1. AlSiS (R-3m): r2SCAN+rVV10 shifted to the HSE06 gap refractive index extrapolated to infinite wavelength 2.66, optical dielectric constant 7.05, refractive index at 589 nm 2.88, zero-frequency electronic birefringence Δn(0) 0.087, Δn(589 nm) 0.087, direct-transition absorption onset at α = 1 × 10⁴ cm⁻¹ 2.80 eV